Computed values

Formula, System, Theory, Remark, Result
"WS2 (2H polytype, P63/mmc) containing 7.7×10²⁰ Ta atoms per cm³ on 4.17% of its W lattice sites", "non-SOC calculation, bulk layered phase, ordered array of charge-neutral dopants, undoped lattice constants from r2SCAN+rVV10", HSE06 on r2SCAN+rVV10 geometries, not checked against measurements, EV − EF 0.443 eV; EC − EF 1.932 eV
one Mn atom on free-standing pristine monolayer 1H-TaS2, -, r2SCAN+rVV10 on rev-vdW-DF2 geometries, "not checked against measurements; assumes that the spin changes freely; noisy, as this method makes the sheet falsely magnetic", through-plane migration barrier across the sheet from the landing site 3.90 eV
a-In–Ga–Zn–O with cation ratio In:Ga:Zn = 1:1:2, "O atom (bonded to 1 Ga and 3 Zn; 2.60 Å from the defect) at interstitial H (charge +1; as a hydroxyl; nearest metals Ga at 2.3 Å, Zn at 2.4 Å, Zn at 2.5 Å, Zn at 2.6 Å and In at 3.1 Å)", LAK on r2SCAN geometries, such values missed their lab check; a learned potential made the glass, C_Q(¹⁷O) -0.89 MHz
MoCl5(ads) on clean Co(0001), "coverage 1.19 per nm², reacted: split into MoCl4 (on Co) and Cl (on Co), 1 Mo-Cl bond opened", vdW-DF2, the same calculation in r2SCAN+rVV10 missed its lab check; other products may be lower, "energy of reactive adsorption from the gas phase, negative for exothermic adsorption -3.18 eV"